formula  symmetry  method  remark  N(E) within ~0.2 eV of EF [states/eV per atom]
KCO3  R-3c  DFT (r2SCAN)  doubtful: the average over energy may be far from the value at the Fermi level itself, and can even change the other way  1.084
Pt2SiGe2  Cm  hybrid DFT (HSE06)  -  0.255